Computed values

compound	symmetry	case	theory	remark	result
a-InGaZnO (In:Ga:Zn = 3:2:1)	-	In atom (with a share of the trapped electrons; neighbours O at 2.10, 2.16, 2.25 and 2.35 Å; nearest metal In at 2.94 Å; 1.9 Å from the defect) at an O vacancy with one H 2.4 Å away (charge -1; as H on metal; the missing O was bonded to 1 In, 1 Ga and 2 Zn; the metals nearest to the vacant site are In at 1.7 Å, In at 1.9 Å, Ga at 2.5 Å, In at 2.5 Å and In at 3.4 Å)	LAK on r2SCAN geometries	such values missed their lab check, which had only other elements; a learned potential made the glass; it may ionize in a larger cell; metals trap two of the electrons, and in HSE06 such forms are almost never as stable as charge +1; the sign means little, as η is near 1	¹¹⁵In quadrupolar coupling constant C_Q -227 MHz; EFG asymmetry parameter η 0.88
electron-impact ionization of the gaseous pyridine adduct of Fe(CO)3 yielding the pyridine cation, neutral Fe(CO)3 and 2 electrons	-	py: pyridine	r2SCAN-D4//ωB97X-D3(BJ)	not checked against measurements	reaction threshold energy from thermochemistry at 0 K 10.34 eV
amorphous SiO2 capped with amorphous Al2O3	-	O atom (bonded to 2 Si at 1.62 to 1.63 Å with an angle of 136°; 4.8 Å from the defect's centre; 2.6 Å into the amorphous SiO2 from the interface) at an O vacancy (charge 0; 4.8 Å into the amorphous SiO2 from the interface) in a stack	HSE06 ΔSCF	atoms' shifts narrowly missed their lab check; one small model of the interface; includes this model's interface dipole	O 1s XPS peak shift toward higher binding energy from the average position inside the amorphous Al2O3 before the defect is introduced 0.68 eV
ordered Hf0.5Zr0.5O2	Pc	Al–Ta complex (AlHf–TaHf), polar orthorhombic phase, Hf and Zr in alternate (001) planes, charge -1, spin 1/2, about C1 symmetry, nucleus: Zr with 7 O at 2.02 to 2.31 Å, 3.43 Å from the atom with the most spin	DD-PBE0 on HSE06 geometries	hardly checked against measurements for such a metal; the isotropic part is numerically unsure by about 3 MHz; the isotropic part lacks core polarization	a_iso(⁹¹Zr) -6.32 MHz
gas-phase reaction Cr(CO)5(CNMe) → Cr(CO)4(CNMe) + CO	-	CNMe: methyl isocyanide	a collision-limit estimate on ωB97M(2)//PBE0-D3(BJ)	not checked against measurements	upper bound on log10(k∞/s⁻¹) at 200 °C -1.7; upper bound on log10(k∞/s⁻¹) at 300 °C 1.9; upper bound on log10(k∞/s⁻¹) at 400 °C 4.4
wurtzite GaN	P63mc	B on Ga's site next to Mg on Ga's site, charge 0, spin 1/2, about C1 symmetry	DD-PBE0 on HSE06 geometries	-	total spin-up minus spin-down population of the B atoms 0.00 electrons; total spin-up minus spin-down population of the Ga atoms -0.01 electrons; total spin-up minus spin-down population of the Mg atoms 0.00 electrons; total spin-up minus spin-down population of the N atoms 1.01 electrons
ruthenium aluminide	Pm-3m	Cd diffusion by exchange with a vacancy, on Al's site, paired with a vacancy of Al	RPBE on r2SCAN geometries	the same calculation in r2SCAN missed its lab check; a structure wasn't relaxed in its final electronic state; an upper bound; the vacancy wasn't relaxed in its final electronic state	activation energy for diffusion with a frozen-in vacancy concentration 2.70 eV
amorphous Ga-Zn-O with Ga:Zn = 1:5	-	Zn atom (bonded to 4 O and 1 H; to 4 O without the defect; 1.78 Å from the defect) at an O vacancy holding one H (charge +1; as H on metal; the missing O was bonded to 1 Ga and 3 Zn; nearest metals Zn at 1.9 Å, Ga at 2.0 Å, Zn at 2.0 Å, Zn at 2.4 Å and Zn at 3.1 Å)	LAK on r2SCAN geometries	such values missed their lab check; a learned potential made the glass	nuclear quadrupole coupling constant C_Q of ⁶⁷Zn 21.4 MHz
germanium	-	Au on a lattice site (AuGe), at the measured lattice, charge 0, spin 1/2, about Cs symmetry, nucleus: Au with 4 Ge at 2.42 to 2.48 Å, part of the defect, 2.48 Å from the atom with the most spin	PBEsol on HSE06 geometries	sensitive to the k-mesh	site spin magnetisation (Voronoi-cell integration) 0.114 electrons
sinoite (disilicon dinitride oxide)	-	B–N complex (BSi–NO), in its lowest form at each charge	HSE06	not checked against measurements	relaxation volume at charge +1, Fermi level at the top of the valence band -2.1 Å^3; ΔV_rel (q = +1, EF = EC) 7.2 Å^3
amorphous In-Ga-Zn oxide (In:Ga:Zn = 1:1:2)	-	Zn atom (neighbours O at 1.90, 1.96 and 2.00 Å; H at 1.64 Å; nearest metal Zn at 2.70 Å; 1.64 Å from the defect) at an O vacancy with one H 3.1 Å away (charge -1; as H on metal; the missing O was bonded to 1 In, 1 Ga and 2 Zn; the metals nearest to the vacant site are In at 1.7 Å, In at 2.1 Å, Zn at 2.2 Å, Ga at 2.7 Å and Zn at 3.2 Å)	HSE06 on r2SCAN geometries	such values missed their lab check; a learned potential made the glass; metals trap two of the electrons, and in HSE06 such forms are almost never as stable as charge +1; includes a lasting rearrangement of the glass	nuclear quadrupole coupling constant C_Q of ⁶⁷Zn -17.8 MHz; EFG asymmetry parameter η 0.85
hydroxylated α-Al2O3(0001), with 15.3 bridging OH per nm²	-	reaction O-H* + O-Ta(NtBu)(NEt2)2* → (O)2Ta(NtBu)(NEt2)* + HNEt2 (later ligand exchange; following O-H* + Ta(NtBu)(NEt2)3 → O-Ta(NtBu)(NEt2)2* + HNEt2; the grafted Ta is bonded to one O and two OH of the surface), 1.37 nm² cell	r2SCAN+rVV10	-	E_HOMO (slab, vs. vacuum, after reaction, any gas product removed) -4.98 eV; vacuum-aligned lowest empty level of the slab after reaction and purge of any gaseous product -1.32 eV; change in outward dipole moment per cell from the pre-reaction to the post-reaction surface (any gaseous product removed) -0.20 e Å
cubic boron nitride	-	B on the N site (BN), charge -1, spin 1/2, about C3v symmetry, nucleus: N with 4 B at 1.56 Å, 5.18 Å from the atom with the most spin, mean of 3 alike	r2SCAN on HSE06 geometries	in a test radical the isotropic part was over 25% off the all-electron value	a_iso(¹⁴N) 1.33 MHz; nitrogen-14 anisotropic hyperfine parameter (A∥ − a)/2 0.32 MHz
α-quartz germanium dioxide	P3121	Ni at an interstitial site (Ni_i)	HSE06	a lower state may be missing; this method missed its lab check on levels	0–0 transition energy for hole capture starting from charge state +1 3.07 eV; Franck–Condon relaxation energy on hole trapping by the +1 charge state 1.33 eV; average vibrational quantum for hole capture by a center of charge +1 57 meV; lower limit of the Huang-Rhys parameter for hole capture at q = +1 23.4; classical barrier height Eb for nonradiative h⁺ capture at q = +1 0.57 eV; peak emission energy Eem for hole capture at charge +1 (if radiative) 1.74 eV
wurtzite AlN	P63mc	Ti on Al's site next to interstitial H, net spin 1 μB at charge +1 and 0 μB at charge 0, in a metastable form at charge 0	HSE06 + one-dimensional multiphonon theory	one charge is never the lowest (negative U); a lower electronic state was found; such values missed their lab check badly, and real capture can be far faster	direct multiphonon-emission cross section for conduction-band electron capture at room temperature, q = +1 5.9e-14 cm²; direct multiphonon-emission cross section for conduction-band electron capture at 150 K, q = +1 1.2e-13 cm²; direct multiphonon-emission cross section for conduction-band electron capture at 450 K, q = +1 3.7e-14 cm²; direct multiphonon rate coefficient for electron capture at room temperature into the defect with initial charge q = +1 1.3e-06 cm³/s; activation energy of the electron capture cross-section near 300 K, charge state +1 -0.03 eV
the reaction AlH(CH3)2* → Al(CH3)2* + H* on Al-terminated θ-CuAl2(001) precovered with 2.2 hfac per nm²	-	1.83 nm² cell, hfac: hexafluoroacetylacetonate	optB88-vdW//rev-vdW-DF2	this method puts whole depositions too far uphill; the layer rearranges into a lower form than its reference; the layer has a lower arrangement that the search missed; the search may have missed a lower arrangement of the layer	ΔEr (each adsorbed species calculated separately) 0.28 eV
Co(CH2CHCH2)(CO)3* → Co(CO)3* + CH2CHCH2* over CoSi(100) terminated by Co and Si, CH3 precoverage 5.1 nm⁻²	-	1.56 nm² cell	harmonic transition-state theory on optB88-vdW//rev-vdW-DF2	the same calculation in rev-vdW-DF2 missed its lab check on clean surfaces' barriers; the barrier may be too high, as the path starts above the reactants' lowest state; may be too fast, as any rise to the separated fragments isn't counted	log10 k_fwd (s⁻¹) at 200 °C -3.8; log10 k_fwd (s⁻¹) at 300 °C -0.8; log10 k_fwd (s⁻¹) at 400 °C 1.2; log10 of the reactive sticking coefficient at 300 °C, neglecting site blocking by the layer -8.4
CdTe (F-43m) with Br on 6.25% of the Te sites (9.0×10²⁰ cm⁻³)	-	periodic array of neutral dopants, at the undoped r2SCAN+rVV10 lattice, no spin-orbit coupling	TASK on r2SCAN geometries	the same calculation in HSE06 missed its lab check; the Fermi level is uncertain; the sampled k-points may miss some valleys	EF relative to the VB edge 2.904 eV; absorption-edge blueshift 1.045 eV
iridium oxide	P42/mnm	Ta_i diffusion	optB86b-vdW on r2SCAN geometries	not checked against measurements; a structure wasn't relaxed in its final electronic state	migration barrier Em (∥ [001]) 0.83 eV; migration barrier in all three dimensions 1.07 eV; dissolution energy of Ta at the rate-limiting saddle point (reference: bulk tantalum) 1.04 eV
amorphous In-Ga-O with In:Ga = 2:1	-	In atom (bonded to 5 O; 3.62 Å from the defect) at an O vacancy (charge +2; the missing O was bonded to 2 In and 2 Ga; nearest metals Ga at 2.3 Å, Ga at 2.3 Å, In at 2.4 Å, In at 2.4 Å and In at 3.6 Å)	r2SCAN	such values missed their lab check, which had only other elements; a learned potential made the glass	¹¹⁵In quadrupolar coupling constant C_Q 134 MHz; EFG asymmetry parameter η 0.27
oxidation of the Si–H bond in SiF3-H by ClO⁻ in water	-	3 further explicit waters, etchant at 1 mol/L, multistep oxidation	DLPNO-CCSD(T)/CBS//B3LYP-D4 plus ωB97M-V/SMD solvation	this method missed its lab check	Gibbs energy change from the separated reactants to the first intermediate (adduct) at 25 °C -19.9 kJ mol⁻¹; Gibbs free energy of TS2 (Si–O bond formation) relative to the separated reactants at 25 °C -3.0 kJ mol⁻¹; ΔG of the second intermediate vs. separated reactants (adduct, 25 °C) -1.9 kJ mol⁻¹; Gibbs energy of the third transition state relative to the separated reactants (H-O forms, Si-H breaks and O-Cl breaks, 25 °C) 43.7 kJ/mol; Gibbs free energy of the product complex relative to the separated reactants at 25 °C -411.4 kJ mol⁻¹
hydrolytic Si–N scission mediated by aqueous NH3 in a Si(NH2)2(OH)-N(SiH3)2 cluster representing silicon nitride	-	3 further explicit waters, etchant at 1 mol/L, associative path	r2SCAN-D4/SMD//B3LYP-D4	this method missed its lab check; probably overstates the barrier, as another protonated group would leave first; ωB97M-V's Si-N barriers are far below those from measured etch rates	ΔG‡(25 °C, largest rise from reactants or any earlier minimum, incl. off-path) 77.4 kJ mol⁻¹; log₁₀(k_TST/s⁻¹) per bond (25 °C, [etchant] = 1 M) -0.8
4H-silicon carbide	P63mc	P–vacancy complex (PC–VSi), 4H polytype, charge -3, on the Si site with 4 C at 1.88 to 1.89 Å and the C site with 4 Si at 1.89 Å, atom: Si with 3 C at 1.88 to 1.91 Å and 1 P at 2.18 Å, 2.2 Å from the defect	r2SCAN ΔSCF	such values missed their lab check; the frozen core may make Si's shifts 10 to 20% too large	ΔEB(Si 2p) relative to the same site in the perfect lattice -1.39 eV; Si 2p core-level binding energy shift relative to the average over Si sites in the perfect crystal -1.37 eV; Si 2p initial-state CLS vs. the equivalent site in defect-free bulk -1.18 eV; ΔEB(Si 2p) due to final-state effects (vs. the same site in the pristine host) -0.21 eV
non-crystalline Ga2O3	-	interstitial H (charge +1)	r2SCAN	not checked against measurements; a learned potential made the glass; without the cell's charged background, about 0.2 eV higher per unit of positive charge; with the core hole its sign may differ; some sites include a lasting rearrangement of the glass	initial-state O 1s BE shift (avg. over non-OH O within 4 Å of the defect vs. same atoms without it, avg. of 31 sites) 0.13 eV; initial-state chemical shift of the O 1s binding energy (average for O up to 4 Å from the defect, OH groups excluded, relative to their own defect-free values, lower end of the range over 31 sites) -0.04 eV; O 1s core-level shift ΔEB in the initial-state approximation, averaged over O within 4 Å of the defect excluding hydroxyl groups and referenced to those atoms without the defect (highest value among 31 sites) 0.28 eV
amorphous In-Ga-O with In:Ga = 1:2	-	Ga atom (bonded to 4 O; 3.45 Å from the defect) at an O vacancy holding one H (charge +1; as H on metal; the missing O was bonded to 1 In and 2 Ga; nearest metals Ga at 1.9 Å, In at 2.2 Å, Ga at 2.3 Å, Ga at 3.1 Å and Ga at 3.7 Å)	r2SCAN	not checked against measurements; a learned potential made the glass; without the cell's charged background, about 0.2 eV higher per unit of positive charge; with the core hole its sign may differ	initial-state gallium 1s core-electron binding energy minus its mean value in the film without defects 0.40 eV; initial-state Ga 1s core-level shift (CLS) from the same atom's binding energy in the pristine structure 0.04 eV
cubic scandium oxide	Ia-3	N incorporated on the O sublattice (NO), net spin 1 μB at charge +4 and 2 μB at charge +3, in a metastable form at charge +3	DD-r2SCAN	it has rearranged away from the named sites; one charge is never the lowest (negative U)	total mass-weighted distortion ΔQ (+4/+3) 2.23 amu^½ Å; largest atom displacement on changing charge state, +4/+3 0.17 angstrom
pristine Mo(100) after an uptake of 1.3 Cl atoms nm⁻²	-	recoil ejection of MoCl from the surface, kick along the outward normal to the group MoCl as a whole with ligands that it shared with its neighbours, which has 9 Mo-Mo and 1 Cl-Mo bonds to the surface and whose Mo lies 2.11 Å below the highest atom, 0.79 nm² cell at 0 K, one trajectory after a recoil of 8.232 eV	r2SCAN molecular dynamics	-	maximum substrate atom displacement at the moment of MoCl escape 0.28 angstrom
gas-phase ion-pair formation e⁻ + NiMe2(tmeda) → NiMe(tmeda)⁺ + CH3⁻ + e⁻	-	tmeda: tetramethylethylenediamine	r2SCAN-D4//ωB97X-D3(BJ)	not checked against measurements	reaction threshold energy from thermochemistry at 0 K 7.43 eV
surface reaction SiBr2I* → SiBrI* + Br* over ZrSi2(021), Si-terminated, axes c < a < b	-	-	rev-vdW-DF2	this method missed its lab check; the saddle is mainly another motion than the bond's breaking	transition-state energy relative to the adsorbed reactant 0.33 eV
O vacancy near the interfaces of ZrO2 over SiO2 on Si(001)	-	0.8 Å into the amorphous SiO2 from interface 3, the second interface of SiO2 with ZrO2, at a site bonded to 1 Si + 2 Zr	HISS	one site in one model; a metastable level in HSE06; a nearby site is lower; a lower state of another sort isn't counted; the same calculation in HSE06 missed its lab check	Fermi energy relative to the Si VBM at which charge states +1 and 0 are equally stable 0.64 eV
elementary step Ti(CH3)Cl* → TiCl* + CH3* on Ti5Si3(0001) with mixed Si/Ti termination	-	-	r2SCAN+rVV10//rev-vdW-DF2	this method puts whole depositions too far uphill; run without spin, with rev-vdW-DF2's change with spin added; the program warned about an electronic state	ΔEr (each adsorbed species calculated separately) -0.57 eV
amorphous Ga-Zn oxide (Ga:Zn = 2:1)	-	O atom (neighbours Ga at 1.85 Å (which has 5 O), Ga at 1.86 Å (4 O), Zn at 2.05 Å (5 O)), defect-free, quenched sample 3, 1 eV broadening, energy scale calibrated to ZnO's measured peak	LAK with a full core hole on r2SCAN geometries	such values missed their lab check; a learned potential made the glass	rising-edge energy at 0.25 Mb in the O K-edge absorption spectrum 532.43 eV; intensity-weighted mean energy of the O K-edge absorption (528–548 eV) 538.64 eV; O K-edge XAS peak position (1st of 3 peaks) 534.8 eV; E_peak (O K-edge XAS, 2nd of 3 peaks) 537.6 eV; O K-edge XANES peak position (peak 3 of 3) 545.4 eV